Calculated properties

formula & space group & functional & formation energy [eV/atom] \\
\hline
monoclinic Mg₂Nb₂O₇ & C2/m, monoclinic & HSE06 & -2.80 \\
rhombohedral Ti₂Nb₂₁S₄₃ & R3, rhombohedral & r²SCAN+rVV10 & -1.27 \\
monoclinic Co₅Pt₇ & Cm, monoclinic & r²SCAN & -0.10 \\
Zr3H5 & C2/m & r²SCAN & -0.59 \\
CuReO4 & P-3 & r²SCAN+U+rVV10 & -1.42 \\
hexagonal Th₅Si₄ & P6/mmm, hexagonal & r²SCAN & -0.70 \\
monoclinic ScAgC₆Te₂ & P2₁/m, monoclinic & r²SCAN+rVV10 & -0.31 \\
hexagonal Mg₂ZnBN₃ & P6₃/mmc, hexagonal & r²SCAN & -0.86 \\
monoclinic GaV₃O₈ & Cm, monoclinic & r²SCAN+U+rVV10 & -2.32 \\
monoclinic Mo₃(OH)I₅ & C2/c, monoclinic & r²SCAN & -0.60 \\
PdZr8P4Se8 & R-3m & r²SCAN & -1.48 \\
Mg2Rh3Sb2 & R3m & r²SCAN+rVV10 & -0.63 \\
inverse spinel MgGa₂O₄ & P4₁22, tetragonal & r²SCAN & -2.39 \\
monoclinic Ti₅Al₇ & C2/m, monoclinic & r²SCAN & -0.44 \\
tetragonal Sr₄Sb₂Te & I4̄2d, tetragonal & r²SCAN+rVV10 & -1.51 \\
orthorhombic CoNi₃GaGe₃ & Pmn2₁, orthorhombic & r²SCAN & -0.22 \\